Calculated properties

With r2SCAN, we obtain for HfZr2Zn3 intermetallic (P4/mmm) a formation energy of -0.3 eV/atom.
With HISS, we obtain for the (100) surface of Ca2ZrO4 (Pbam) (8.5 Å film) a computed lowest direct bandgap of 4.213 eV.